| compound | symmetry | case | method | remark | result |
|---|---|---|---|---|---|
| orthorhombic InAl$_{2}$PSb$_{2}$ | Imm2 | - | HSE06 hybrid DFT | - | frequency of the highest optical mode at Γ in the computed cell 425.5 cm⁻¹ |
| monoclinic ZnCd$_{2}$Al$_{3}$Bi$_{3}$Te$_{3}$ | Cm | - | DFT (PBEsol) | - | frequency of the highest optical mode at Γ in the computed cell 294.5 cm⁻¹; mixing enthalpy with respect to R3m CdAlBiTe and R3m ZnAlBiTe -1.417 meV/atom |
| monoclinic BaCaPdO$_{4}$ | P2/m | - | r²SCAN+D3(BJ)-ATM | - | frequency of the highest optical mode at Γ in the computed cell 508.1 cm⁻¹; mixing enthalpy with respect to Cmmm Ba$_{2}$PdO$_{4}$ and Cmmm Ca$_{2}$PdO$_{4}$ -6.269 meV/atom |
| orthorhombic Si$_{2}$CGe | Fmm2 | - | r2SCAN meta-GGA | doubtful: differences from other cells or methods may come from unequal k-meshes, smearings or other settings | frequency of the highest optical mode at Γ in the computed cell 691.7 cm⁻¹ |
| monoclinic MnHgCl$_{2}$ | C2/m | +0.8% biaxial strain in the (010) plane | HSE06 hybrid DFT | doubtful: it relaxed to a cell whose proportions differ from the given one's by over 8% | frequency of the highest optical mode at Γ in the computed cell 264.8 cm⁻¹; largest on-site spin moment 4.623 μB; E$_{strained}$ − E$_{unstrained}$ 0.202 meV/atom; average in-plane normal stress (+ tensile, − compressive) 0.135 GPa |
| orthorhombic FeNiPd$_{7}$ | Fmm2 | - | r2SCAN meta-GGA | doubtful: the run may have ended in a false, metastable or unconverged electronic or spin state | frequency of the highest optical mode at Γ in the computed cell 224.2 cm⁻¹ |
| L12 Fe3Al | Pm-3m | - | MACE-MPA-0 (machine-learned potential) | - | frequency of the highest optical mode at Γ in the computed cell 326.2 cm⁻¹ |
| cubic In$_{8}$Bi$_{7}$P | F-43m | - | PET-OMat-S (machine-learned potential) | - | frequency of the highest optical mode at Γ in the computed cell 228.6 cm⁻¹; mixing enthalpy with respect to F-43m InP and F-43m InBi 27.38 meV/atom |
| BaAg2O2 | I41/amd | - | DFT (PBEsol) | - | frequency of the highest optical mode at Γ in the computed cell 526.4 cm⁻¹ |
| MnCdTe2 | P-4m2 | - | PBEsol+U | - | frequency of the highest optical mode at Γ in the computed cell 186.3 cm⁻¹; largest on-site spin moment 4.562 μB |
| orthorhombic CaIr$_{2}$Ge$_{2}$ | Fmmm | - | PET-OMAD-S (machine-learned potential) | - | frequency of the highest optical mode at Γ in the computed cell 281.5 cm⁻¹ |
| rhombohedral K$_{4}$ZnBiSb | R3m | - | r²SCAN+D3(BJ) | - | frequency of the highest optical mode at Γ in the computed cell 276.2 cm⁻¹ |